Calculated properties

compound & system & method & remark & shortest unit-cell edge [Å] & second-longest unit-cell edge [Å] & maximum lattice parameter [Å] & volume per f.u. [Å^3] & max. displacement from ideal site [Å] \\
\hline
anatase TiO2 with 1 Ti replaced by Te in a supercell of 8 formula units & stress-free, space group Cm & r2SCAN+rVV10 & not checked against measurements & 3.813 & 3.834 & 9.768 & 35.67 & 0.33 \\
(La, Sb) co-doped TiO2 in the α-PbO2 structure (1 La and 1 Sb on Ti sites per 8 f.u.) & most stable of the configurations tested, unstressed, C2 space group & r2SCAN+rVV10 & not checked against measurements; the α-PbO2-type cell is partly reconstructed; the α-PbO2-type cell's phonons weren't tested & 4.628 & 5.057 & 5.609 & 32.75 & 0.79 \\
brookite TiO2 with 4 Y for Ti and 2 O vacancies in 8 formula units & lowest arrangement found, stress-free, space group P21/c & r2SCAN+rVV10 & not checked against measurements; the brookite cell is probably only metastable; the brookite cell is partly reconstructed; the brookite cell's phonons weren't tested & 5.413 & 5.590 & 10.716 & 39.79 & 1.24 \\
Hf-substituted brookite TiO2 (3 Hf replacing Ti per 8 formula units) & stress-free P1 structure, one SQS configuration & r2SCAN+rVV10 & not checked against measurements; the brookite cell's phonons weren't tested & 5.245 & 5.551 & 9.460 & 34.43 & 0.20 \\